At the DFT-r2SCAN level, Al2Au3Cu (#12) shows a minimum gold–aluminum bond distance d_min of 2.59 Å and a minimum copper–gold bond distance d_min of 2.60 Å.
According to DFT-r2SCAN, Au7In2SnSb2 (C2/m) has a number of electrons in occupied 5s states per Sn atom of 1.7, a tin 5s band centre (filled states only, Fermi level at zero) of -7.24 eV, a number of electrons in occupied 5p states per Sn atom of 2.8, a tin 5p band centre (filled states only, Fermi level at zero) of -4.07 eV, a number of electrons in occupied 5s states per Sb atom of 1.8 and an antimony 5s band centre (filled states only, Fermi level at zero) of -9.19 eV.
At the DFT-r2SCAN level, Ti2NiPt2CuAl2 (P-4m2) shows a density of states at the Fermi energy of 0.54 per eV per atom.
At the r2SCAN+rVV10 level, InHTe (#12) shows a distance between nearest hydrogen atoms of 0.75 Å, a distance between nearest indium atoms of 2.77 Å and a minimum indium–tellurium bond distance d_min of 2.85 Å.
At the DFT-HSE06 level, Ga10Si2O19 (Cmc21) shows a calculated band gap of 4.15 eV.
At the DFT-r2SCAN level, RhMo2V3 (#123) shows a position of the reflectivity dip of 450 nm and a R_min at the reflectivity dip of 57 %.
According to r2SCAN+U+rVV10, TcCoCl6 (#12) has a ΔH_f of -0.96 eV atom⁻¹.
According to r2SCAN+rVV10, La8AsSe3S4 (R-3m) has an average Bader volume per La atom of 23.0 Å³, an average Bader volume per As atom of 34.1 Å³, an average Bader volume per Se atom of 32.7 Å³ and an average Bader volume per S atom of 28.3 Å³.